Simulation summary

At the HSE06 level, an O vacancy with 2 N in place of 2 O beside it near the interface of amorphous HfO2 on amorphous SiO2 (0.3 Å into the amorphous HfO2 from interface 1) (remark: one site in one model; involves a charge at which two N have bonded as N2 or its anion; the defect moves or rebonds away from this site; includes a wider rearrangement of the stack; an unsure charge correction; this method missed its lab check) shows a transition level above valence band of amorphous HfO2 (+4/0) of 2.19 eV.